compound, symmetry, case, theory, result
NbIr8, I4/mmm, "neutral Nb-on-Ir antisite (next to 11 Ir and 1 Nb), 27-atom cell", SCAN, electronic DOS in a window of about ±0.4 eV centered on the Fermi energy 0.861 states/eV per atom
orthorhombic SnCdTlKTe4(010) slab, I222, t_film = 12.6 Å, HISS, electron affinity 4.0 eV